formula, space group, theory, disagreement between the RPA's formation energy and the functional's [eV per atom]
monoclinic Y₂Hf₂N₃, C2/m, derived from our DFT code (r2SCAN) and from the RPA on formation and cohesion (on r2SCAN's orbitals), 0.09
Y2Ir2Si, C2/c, derived from our DFT code (r2SCAN) and from the RPA on formation and cohesion (on r2SCAN's orbitals), 0.05
orthorhombic PtSi, Pnma, derived from our DFT code (r2SCAN) and from the RPA on formation and cohesion (on r2SCAN's orbitals), 0.07
corundum iridium sesquioxide, -, derived from VASP (r2SCAN) and from the RPA on formation and cohesion (on r2SCAN's orbitals), 0.07
SrMg2Pd, Cmcm, derived from our DFT code (r2SCAN) and from the RPA on formation and cohesion (on r2SCAN's orbitals), 0.004
monoclinic Hf₄ON, P2₁/c, derived from our DFT code (r2SCAN) and from the RPA on formation and cohesion (on r2SCAN's orbitals), 0.086
tetragonal PdAu₃, I4/mmm, derived from our DFT code (r2SCAN) and from the RPA on formation and cohesion (on r2SCAN's orbitals), 0.023
hexagonal CaRh₆Si₃As, P-6m2, derived from VASP (r2SCAN) and from the RPA on formation and cohesion (on r2SCAN's orbitals), 0.087
tetragonal Ru₃PdGa₄, P4/mmm, derived from VASP (r2SCAN) and from the RPA on formation and cohesion (on r2SCAN's orbitals), 0.011
rhombohedral ordered Hf₀.₅Ti₀.₅C, R-3m, derived from VASP (r2SCAN) and from the RPA on formation and cohesion (on r2SCAN's orbitals), 0.042
monoclinic HgIn₂Te₂, P2₁/m, derived from our DFT code (r2SCAN) and from the RPA on formation and cohesion (on r2SCAN's orbitals), 0.056
orthorhombic IrGe, Pnma, derived from our DFT code (r2SCAN) and from the RPA on formation and cohesion (on r2SCAN's orbitals), 0.015